We ran HSE06-D3(BJ) on r2SCAN+rVV10 geometries on one HF molecule on free-standing monolayer 1H-MoS2 with a vacancy of one Mo and three of its S neighbours (cut from the upper face) (at the equilibrium physisorption site on the top side) (remark: the defect has reconstructed, with an atom moved to another site; the molecule can also react with the sheet) and found that its computed electronic bandgap at the Gamma point (periodic sheet, 77 atoms) is 1.43 eV.